cubic Pt (platinum) in #225, in tension along [110], other stresses relaxed by RPBE (remark: sensitive to the electronic smearing) -> true tensile stress (at 3.8% tensile strain) 1.95 GPa, true tensile stress (at 5% tensile strain) 1.76 GPa, true tensile stress (at 7.5% tensile strain) 0.81 GPa
cubic CaF2 (calcium fluoride) in #225, fluorite-type structure, in tension along [110], other stresses relaxed by RPBE -> true tensile stress (at 1% tensile strain) 0.69 GPa, true tensile stress (at 2.5% tensile strain) 1.65 GPa, true tensile stress (at 5% tensile strain) 3.07 GPa, true tensile stress (at 7.5% tensile strain) 4.25 GPa, true tensile stress (at 10% tensile strain) 5.24 GPa
AlN (aluminum nitride) in #186, ordered alloy formed by replacing 1 out of every 8 Al atoms with In, wurtzite structure, neutral Al7InN8 cell of symmetry P3m1, in tension along [0001], other stresses relaxed by DFT (PBEsol) -> true tensile stress (at 1% tensile strain) 3.05 GPa, true tensile stress (at 2.5% tensile strain) 7.81 GPa, true tensile stress (at 5% tensile strain) 15.7 GPa, true tensile stress (at 7.5% tensile strain) 23.2 GPa, true tensile stress (at 10% tensile strain) 29.7 GPa, true tensile stress (at 12.5% tensile strain) 34.5 GPa
tetragonal WSi2 (tungsten disilicide) in #139, C11b structure, in tension along [110], other stresses relaxed by r2SCAN meta-GGA (remark: past the first instability in r2SCAN) -> true tensile stress (at 12.5% tensile strain) 37.0 GPa, true tensile stress (at 15% tensile strain) 40.0 GPa, true tensile stress (at 17.5% tensile strain) 42.0 GPa, true tensile stress (at 20% tensile strain) 43.1 GPa, true tensile stress (at 22.5% tensile strain) 43.4 GPa, true tensile stress (at 25% tensile strain) 43.1 GPa
Mo in Im-3m, under a constant hydrostatic tension of 2 GPa, in tension along [111], other stresses relaxed, stress and strain counted from the hydrostatic state by RPBE (remark: past the first instability in r2SCAN) -> true tensile stress (at 22.5% tensile strain) 27.9 GPa, true tensile stress (at 25% tensile strain) 27.8 GPa, true tensile stress (at 27.5% tensile strain) 27.0 GPa
GaAs (gallium arsenide) in #216, ordered alloy formed by replacing 1 out of every 8 Ga atoms with Cd, neutral Ga7CdAs8 cell of symmetry F-43m, in tension along [111], other stresses relaxed by DFT (PBEsol) -> true tensile stress (at 15% tensile strain) 11.6 GPa, true tensile stress (at 16.2% tensile strain) 11.6 GPa, true tensile stress (at 16.6% tensile strain) 11.6 GPa, true tensile stress (at 16.9% tensile strain) 11.5 GPa, true tensile stress (at 17.2% tensile strain) 11.4 GPa, true tensile stress (at 17.5% tensile strain) 11.1 GPa
cubic Ir (iridium) in #225, in uniaxial strain normal to (100), lateral lattice held by DFT (PBEsol) (remark: past the first instability in r2SCAN) -> true tensile stress (at 30% tensile strain) 58.8 GPa
cubic Au (gold) in #225, in tension along [111], other stresses relaxed by RPBE -> true tensile stress (at 1% tensile strain) 0.58 GPa, true tensile stress (at 2.5% tensile strain) 1.50 GPa, true tensile stress (at 5% tensile strain) 2.91 GPa
rhombohedral GeTe (germanium telluride) in #160, polar rhombohedral structure, in tension along [0001], other stresses relaxed by RPBE -> true tensile stress (at 12.5% tensile strain) 0.63 GPa
cubic Rh (rhodium metal) in #225, in tension along [110], other stresses relaxed by DFT (PBEsol) -> true tensile stress (at 11.2% tensile strain) 22.2 GPa, true tensile stress (at 12.5% tensile strain) 21.3 GPa
AlAs in F-43m, in tension along [100], other stresses relaxed by DFT (PBEsol) -> true tensile stress (at 15% tensile strain) 13.2 GPa, true tensile stress (at 17.5% tensile strain) 15.4 GPa, true tensile stress (at 20% tensile strain) 17.5 GPa, true tensile stress (at 22.5% tensile strain) 19.4 GPa, true tensile stress (at 25% tensile strain) 20.8 GPa, true tensile stress (at 27.5% tensile strain) 21.8 GPa
cubic TiN (titanium nitride) in #225, under a constant hydrostatic tension of 2 GPa, in tension along [111], other stresses relaxed, stress and strain counted from the hydrostatic state by r2SCAN meta-GGA (remark: past the first instability in r2SCAN) -> true tensile stress (at 30% tensile strain) 98.0 GPa, true tensile stress (at 32.5% tensile strain) 101.9 GPa, true tensile stress (at 35% tensile strain) 104.9 GPa, true tensile stress (at 37.5% tensile strain) 107.1 GPa, true tensile stress (at 40% tensile strain) 108.6 GPa, true tensile stress (at 42.5% tensile strain) 109.3 GPa
rhombohedral LiNbO3 (lithium niobate) in #161, LiNbO3-type structure, in tension along [10-10], other stresses relaxed by RPBE -> true tensile stress (at 1% tensile strain) 1.19 GPa, true tensile stress (at 2.5% tensile strain) 2.59 GPa, true tensile stress (at 3.8% tensile strain) 3.53 GPa, true tensile stress (at 4.4% tensile strain) 3.85 GPa, true tensile stress (at 5% tensile strain) 4.07 GPa, true tensile stress (at 5.3% tensile strain) 4.10 GPa
TaN in P-6m2, WC-type structure, in tension along [10-10], other stresses relaxed by r2SCAN meta-GGA -> true tensile stress (at 15% tensile strain) 62.7 GPa, true tensile stress (at 17.5% tensile strain) 66.3 GPa, true tensile stress (at 20% tensile strain) 66.9 GPa, true tensile stress (at 22.5% tensile strain) 65.5 GPa
MgO in Fm-3m, in tension along [111], other stresses relaxed by r2SCAN meta-GGA (remark: past the first instability in r2SCAN) -> true tensile stress (at 47.5% tensile strain) 78.2 GPa, true tensile stress (at 50% tensile strain) 77.5 GPa
C in Fd-3m, in tension along [110], other stresses relaxed by DFT (PBEsol) -> true tensile stress (at 1% tensile strain) 11.2 GPa, true tensile stress (at 2.5% tensile strain) 26.8 GPa, true tensile stress (at 5% tensile strain) 49.6 GPa, true tensile stress (at 7.5% tensile strain) 68.6 GPa, true tensile stress (at 10% tensile strain) 84.1 GPa, true tensile stress (at 12.5% tensile strain) 96.5 GPa